{"compound": "(0001) InHf3S6 surface", "space_group": "R-3, no. 148", "method": "r²SCAN+rVV10", "work function Φ [eV]": 4.0}
{"compound": "NiTi(BO3)2", "space_group": "R-3, no. 148", "method": "r²SCAN+U", "magnetic moment per atom [μB per atom]": 0.0}